Simulation summary

transition-state theory on r2SCAN-D4//PBE0-D3(BJ) predicts that the gas-phase reaction SiH2I2 + HF → SiH2FI + HI (remark: not checked against measurements; the barrier from the reactants' complex may be much higher) has a log10 of the rate per molecule in s⁻¹ at a co-reactant partial pressure of 100 Pa and 200 °C of -6.6, a log10 of the rate per molecule in s⁻¹ at a co-reactant partial pressure of 100 Pa and 300 °C of -4.9 and a log10 of the rate per molecule in s⁻¹ at a co-reactant partial pressure of 100 Pa and 400 °C of -3.7.